Simulation summary

When tetragonal CdS (cadmium sulfide) (space group P42/mnm) is calculated with Stillinger-Weber (force field), the Hill shear modulus is 32.50 GPa, the Young's modulus (Voigt–Reuss–Hill average) is 83.37 GPa, the c11 is 93.26 GPa, the c12 is 55.53 GPa, the c13 is 39.31 GPa and the c33 is 121.0 GPa. In experiments on CdS (P63mc), the Young's modulus is 45 GPa. In experiments on CdS (hexagonal, P63mc), the shear modulus is 15 GPa (polycrystal, 293 K). We ran GGA-PBEsol on monoclinic Br2 Cl2 I2 Rb2 Te1 (space group C2/m) (under uniaxial strain of -4.5% in the [010] direction) (remark: doubtful) and found that its electron band mass is 0.40 m₀. We ran SevenNet-0 (machine-learned potential) on Cu3AgPb2Te6 (space group P1) (+3% uniaxial strain along [001]) and found that its E(ε) − E(0) is 0.874 meV atom⁻¹ and its uniaxial stress (+ tensile, − compressive) is 0.299 GPa. When orthorhombic Li2MgI4 (lithium magnesium iodide) (space group Imma) is calculated with HSE, the V/N is 30.4 Å³/atom. When tetragonal intermetallic Ti3Co2Cu2 (space group I4/mmm) (P = 12 GPa) is calculated with r²SCAN+rVV10, the magnetization M is 0.19 Bohr magnetons per atom. When cubic Pb6 S8 Si1 (space group F-43m) is calculated with GGA-PBEsol (remark: doubtful), the electron band mass is 0.42 m₀. We ran WC on rhombohedral CuMoF6 (copper molybdenum fluoride) (space group R-3) (remark: doubtful: it includes the strain energy of another functional's geometry) and found that its formation energy is -2.20 eV per atom. When Ca5Pb4Al (space group P4/mmm) (at 2 GPa) is calculated with DFT-LDA, the N(E) within ~0.2 eV of E_F is 0.356 states/eV per atom.